At the DD-PBE0 on HSE06 geometries level, the (Ca(Al)–Ti(Al)) defect complex in wurtzite aluminium nitride (charge -1, spin 1/2, about Cs symmetry, nucleus: Al with 4 N at 1.83 to 1.90 Å, 3.1 Å from the atom with the most spin, mean of 2 alike) shows a ²⁷Al CQ of -4.51 MHz and a site spin magnetisation (Voronoi-cell integration) of 0.004 electrons. According to HSE06, the (Hf(Al)–Va(O)) defect complex in alpha-aluminum(III) oxide in No. 167 (charge -2, spin 1/2, about C1 symmetry, nucleus: Al with 6 O at 1.79 to 2.00 Å, 3.0 Å from the atom with the most spin) (remark: the sign means little, as η is near 1) has a ²⁷Al CQ of -4.15 MHz and a η of 0.98.